DFT results

Crystal & Symmetry & Case & Theory & VBM depth below vacuum [eV] & observed \\
\hline
BiBr$_3$ & - & $\mathrm{Ti_{Bi}}$ in a sheet, 12.5% Ti substitution & DFT-PBE & 5.1 & - \\
TiSiO$_4$(100) & Pmn2$_1$ & slab thickness = 8.4 Å & DFT (LDA) & 6.5 & - \\
rutile HfO$_2$(001) & - & slab thickness = 8.1 Å & DFT-PBE & 5.2 & - \\
AlPO4 & P21 & (001) surface, 4.5 Å film & DFT-PBE & 8.2 & - \\
Ga$_3$AsSb$_2$(11$\bar{2}$0) & P3m1 & slab thickness = 6.4 Å & DFT-PBEsol & 4.7 & - \\
Ba$_2$AgSb(110) & Fm$\bar{3}$m & slab thickness = 14.8 Å & DFT-PBE & 2.9 & - \\
W2SSe3 & C2/m & sheet, 2 layers & DFT (LDA) & 5.0 & - \\
α-CsCl(110) & Pm$\bar{3}$m & slab thickness = 11.5 Å & WC & 5.4 & CsCl (Pm-3m): ionisation energy = 7.71 eV (photoelectric threshold) \\